Relaxed structures from a DFT study of dicobalt hexacarbonyl tert-butylacetylene adsorbed on α-cristobalite SiO2(101) with 4.9 Si-CH3 per nm²

They can include metastable forms and reference structures, such as a clean host or a free molecule. Learned potentials proposed many of the starting structures, and made any amorphous part.

A slab (C20Co2H42O62Si32), relaxed in r2SCAN+rVV10 with the first 40 atoms held:
158
Lattice="12.8567 0 0 -2.0524 12.6918 0 0 0 33" pbc="T T F"
H 7.08 2.814 5
H 3.353 5.987 5
H -0.375 9.16 5
H 8.755 12.333 5
H 1.73 0.184 5.474
H 10.859 3.357 5.474
H 7.132 6.53 5.474
H 3.405 9.703 5.474
O 5.86 1.102 6.332
O 2.133 4.275 6.332
O 11.262 7.448 6.332
O 7.535 10.621 6.332
Si 6.589 2.542 6.355
Si 2.862 5.715 6.355
Si -0.866 8.888 6.355
Si 8.264 12.061 6.355
Si 2.254 0.294 6.843
O 9.267 0.518 6.773
Si 11.383 3.467 6.843
O 5.539 3.691 6.773
Si 7.656 6.64 6.843
O 1.812 6.864 6.773
Si 3.929 9.813 6.843
O 10.941 10.037 6.773
O 0 2.816 6.898
O 9.129 5.989 6.898
O 5.402 9.162 6.898
O 1.675 12.335 6.898
Si 5.232 0.017 7.345
O 2.383 1.84 7.29
Si 1.505 3.19 7.345
O 11.512 5.013 7.29
Si 10.634 6.363 7.345
O 7.785 8.186 7.29
Si 6.907 9.536 7.345
O 4.058 11.358 7.29
O 7.806 2.577 7.414
O 4.078 5.75 7.414
O 0.351 8.923 7.414
O 9.48 12.096 7.414
Si 9.103 1.72 7.842
Si 5.375 4.892 7.841
Si 1.648 8.066 7.841
Si 10.777 11.238 7.841
O 10.408 2.672 7.865
O 6.68 5.846 7.865
O 2.954 9.017 7.866
O -0.774 12.191 7.865
O 5.275 0.638 8.84
O 1.56 3.799 8.842
O 10.675 6.976 8.843
O 6.957 10.157 8.839
O 8.892 1.122 9.322
O 5.164 4.29 9.321
O 1.429 7.475 9.324
O 10.563 10.635 9.319
Si 4.745 0.351 10.337
Si 1.025 3.525 10.338
Si 10.152 6.698 10.345
O 5.683 8.437 10.336
Si 6.426 9.869 10.334
O 1.944 11.613 10.337
O 0.266 2.103 10.367
O 9.409 5.267 10.369
O -0.004 4.7 10.746
O 11.009 0.585 10.818
Si 9.543 1.263 10.792
O 3.709 1.505 10.784
O 7.283 3.761 10.818
Si 5.817 4.436 10.789
O 3.553 6.939 10.8
Si 2.09 7.62 10.788
O 9.116 7.854 10.784
O -0.175 10.101 10.811
Si -1.639 10.783 10.787
O 5.382 11.021 10.768
O 9.693 2.811 11.239
O 5.965 5.987 11.225
O 2.239 9.167 11.242
O -1.483 12.334 11.219
Si 12.497 0.971 11.347
Si 5.044 7.322 11.325
Si 1.311 10.502 11.335
O 5.958 0.373 11.41
O 2.234 3.557 11.416
Si 8.771 4.146 11.352
O 11.372 6.734 11.411
O 7.635 9.9 11.411
O 8.576 0.501 11.835
O 4.851 3.682 11.838
Si -0.167 5.886 11.841
O 1.132 6.863 11.846
O 10.253 10.031 11.838
Si 3.551 2.71 11.864
Si 8.953 9.059 11.863
Si 5.225 12.221 11.852
C 12.418 1.531 13.103
C 8.681 4.725 13.102
C 4.957 7.914 13.067
C 1.227 11.116 13.071
H 11.593 2.234 13.23
H 7.869 5.446 13.207
H 4.165 8.66 13.166
H 0.39 11.809 13.174
H 0.477 2.027 13.429
H 9.6 5.208 13.438
H 5.887 8.373 13.405
H 2.133 11.644 13.374
C -0.314 5.222 13.55
C 3.381 2.099 13.593
C 8.787 8.441 13.589
C 5.058 11.586 13.572
H 2.586 1.362 13.706
H 11.72 4.516 13.663
H 4.726 7.084 13.738
H 7.978 7.719 13.703
H 4.228 10.887 13.677
H 12.239 0.679 13.763
H 8.472 3.886 13.769
H 0.612 4.703 13.81
H 1.062 10.293 13.771
H 4.314 1.633 13.916
H 9.714 7.95 13.894
H 5.974 11.066 13.862
H 3.172 2.931 14.271
H -0.462 6.034 14.263
H 8.604 9.267 14.28
H 4.901 12.409 14.273
H 1.857 8.229 14.543
H 3.18 5.635 15.13
C 1.907 8.309 15.619
O 2.656 12.162 16.016
C 3.612 5.675 16.133
H 4.502 6.306 16.101
O 5.71 8.92 16.072
H 0.871 5.279 16.174
O -0.528 11.32 16.186
O 11.213 7.104 16.251
C 2.776 11.066 16.315
H 3.926 4.667 16.415
C 4.613 9.082 16.353
C -0.736 7.738 16.539
C -0.081 10.319 16.506
C 2.174 7.584 16.713
Co 2.965 9.377 16.866
Co 0.61 8.75 17.008
C 1.359 5.289 17.149
C 2.59 6.207 17.149
H 1.667 4.268 17.386
H 0.633 5.609 17.898
C 3.207 6.223 18.547
H 4.127 6.81 18.561
C 3.266 9.525 18.614
C 0.434 8.642 18.778
H 3.448 5.205 18.859
H 2.517 6.648 19.277
O 3.457 9.624 19.736
O 0.318 8.545 19.91

A slab (C20Co2H42O62Si32), relaxed in r2SCAN+rVV10 with the first 40 atoms held:
158
Lattice="12.8567 0 0 -2.0524 12.6918 0 0 0 33" pbc="T T F"
H 7.08 2.814 5
H 3.353 5.987 5
H -0.375 9.16 5
H 8.755 12.333 5
H 1.73 0.184 5.474
H 10.859 3.357 5.474
H 7.132 6.53 5.474
H 3.405 9.703 5.474
O 5.86 1.102 6.332
O 2.133 4.275 6.332
O 11.262 7.448 6.332
O 7.535 10.621 6.332
Si 6.589 2.542 6.355
Si 2.862 5.715 6.355
Si -0.866 8.888 6.355
Si 8.264 12.061 6.355
Si 2.254 0.294 6.843
O 9.267 0.518 6.773
Si 11.383 3.467 6.843
O 5.539 3.691 6.773
Si 7.656 6.64 6.843
O 1.812 6.864 6.773
Si 3.929 9.813 6.843
O 10.941 10.037 6.773
O 0 2.816 6.898
O 9.129 5.989 6.898
O 5.402 9.162 6.898
O 1.675 12.335 6.898
Si 5.232 0.017 7.345
O 2.383 1.84 7.29
Si 1.505 3.19 7.345
O 11.512 5.013 7.29
Si 10.634 6.363 7.345
O 7.785 8.186 7.29
Si 6.907 9.536 7.345
O 4.058 11.358 7.29
O 7.806 2.577 7.414
O 4.078 5.75 7.414
O 0.351 8.923 7.414
O 9.48 12.096 7.414
Si 9.103 1.72 7.841
Si 5.376 4.893 7.842
Si 1.648 8.065 7.841
Si 10.777 11.239 7.839
O 10.408 2.672 7.865
O 6.681 5.846 7.865
O 2.953 9.018 7.865
O -0.774 12.191 7.866
O 5.279 0.635 8.841
O 1.55 3.814 8.838
O 10.684 6.975 8.842
O 6.946 10.152 8.842
O 8.891 1.121 9.323
O 5.167 4.296 9.324
O 1.437 7.464 9.321
O 10.56 10.639 9.319
Si 4.749 0.359 10.34
O 0.259 2.109 10.338
Si 1.014 3.536 10.333
Si 10.151 6.708 10.34
Si 6.422 9.883 10.344
O 9.39 5.286 10.371
O 5.676 8.453 10.378
O 1.949 11.622 10.355
O 11.007 0.589 10.819
Si 9.543 1.273 10.791
O 3.71 1.518 10.77
O 7.279 3.764 10.828
Si 5.815 4.444 10.794
O -0.019 4.696 10.77
O 3.555 6.936 10.818
Si 2.09 7.613 10.789
O 9.125 7.885 10.751
O -0.172 10.11 10.802
Si -1.633 10.795 10.78
O 5.388 11.043 10.777
O 9.699 2.825 11.224
O 5.968 5.995 11.233
O 2.243 9.165 11.221
O -1.478 12.347 11.211
Si 12.499 0.984 11.328
Si 1.316 10.495 11.334
O 5.96 0.392 11.416
O 2.225 3.559 11.408
Si 8.769 4.154 11.353
O 11.361 6.74 11.417
Si 5.04 7.325 11.355
O 7.645 9.926 11.406
O 8.577 0.524 11.844
O 4.843 3.691 11.839
O 1.121 6.864 11.84
Si 8.961 9.077 11.841
O 10.261 10.052 11.845
Si 3.544 2.719 11.853
Si -0.179 5.893 11.86
Si 5.226 12.243 11.863
C 12.446 1.558 13.08
C 8.691 4.721 13.106
C 4.948 7.895 13.107
C 1.224 11.069 13.082
H 7.882 5.446 13.221
H 4.112 8.587 13.226
H 0.462 11.846 13.176
H 11.559 2.171 13.253
H 0.461 2.154 13.35
H 9.614 5.196 13.441
H 5.853 8.411 13.432
H 2.165 11.484 13.442
C 3.364 2.087 13.573
C -0.35 5.259 13.579
C 8.8 8.438 13.557
C 5.062 11.616 13.587
H 2.547 1.371 13.667
H 11.727 4.503 13.67
H 7.957 7.759 13.687
H 0.946 10.24 13.739
H 4.27 10.876 13.694
H 12.397 0.703 13.758
H 8.481 3.878 13.769
H 4.778 7.048 13.776
H 9.709 7.901 13.835
H 4.285 1.586 13.88
H 0.591 4.807 13.903
H 6.001 11.146 13.895
H 3.18 2.909 14.269
H -0.584 6.073 14.27
H 8.679 9.272 14.252
H 4.856 12.436 14.278
H -1.556 11.058 14.572
H 8.492 12.025 15.041
C -1.535 11.175 15.645
H 11.037 0.799 15.902
O 2.162 12.432 15.995
C 8.469 12.534 16.007
O 0.603 2.368 16.086
H 9.479 0.047 16.262
O 10.529 7.541 16.342
H 8.411 9.77 16.288
C 1.063 12.413 16.306
C 0.91 1.3 16.36
O 1.721 9.181 16.369
C 11.037 8.524 16.631
C 0.663 9.494 16.663
C 10.537 11.396 16.708
Co -0.633 12.397 16.872
Co -0.993 9.993 17.098
C 9.113 11.672 17.104
C 8.35 10.344 17.214
H 7.296 10.546 17.419
H 8.747 9.731 18.024
H 11.564 0.688 18.389
C 9.039 12.398 18.447
C 1.535 0.045 18.614
H 7.996 12.537 18.738
C -1.155 9.854 18.868
H 9.536 11.824 19.232
O 1.613 0.26 19.733
O -1.29 9.755 19.998
